Calculated properties

Calculations on a neutral vacant tellurium site (Va_{Te}) in Zr₆IrTe₂ (#157) (simulation box of 27 atoms) with GGA-PBEsol yield a density of states within about 0.4 eV of the Fermi energy of 0.880 states/eV per atom.
Calculations on a neutral vacant gallium site (Va_{Ga}) in Zr₄GaN₃ (#194) (simulation box of 48 atoms) with r2SCAN+rVV10 yield a density of states within about 0.4 eV of the Fermi energy of 0.318 states/eV per atom.